Calculated properties

PBE0 run on sapphire (aluminum oxide), C_Al-C_O pair (remark: the host may rearrange around C_Al–C_O(+7); C_Al–C_O(+7) may not be converged; C_O(+6) may not be converged; a level of C_Al–C_O may be missing) finished: E_b for C_Al• + C_O•••••• ⇌ (C_Al–C_O)••••••• (> 0 is attractive) = 0.70 eV
DFT-r2SCAN run on Ba3Ga4Si2 (C2/m), (100) surface, ending in Ba over Ga and Si finished: workfunction = 2.09 eV